Computed values

Q: What does HSE06+SOC give for Mg2Cd3TeS4 (space group I-4m2)?
A: The undoped carriers of each sign (900 K) is 1.3e+15 per cm³.

Q: What does r2SCAN+rVV10 give for the indium sulfide InS (space group P6_3/mmc) (300 K)?
A: The frequency below which heat is carried (50%) is 48 cm-1 and the frequency below which heat is carried (90%) is 89 cm-1.

Task: estimate the r2SCAN meta-GGA result for Ag6SiF12 (space group R-3).
Answer: mean phonon frequency (Ag) 98 cm-1, mean phonon frequency (Si) 532 cm-1 and mean phonon frequency (F) 263 cm-1

Q: What does r2SCAN meta-GGA give for Ba3Al10GeO20 (space group C2/m)?
A: The mean phonon frequency (Ba) is 101 cm-1, the mean phonon frequency (Al) is 469 cm-1, the mean phonon frequency (Ge) is 297 cm-1 and the mean phonon frequency (O) is 488 cm-1.